First-principles data

PBE predicts that MgAl7 [P-6m2] (remark: doubtful) has a ΔE_mix vs. P63/mmc Mg and P63/mmc Al of 4.059 meV atom⁻¹.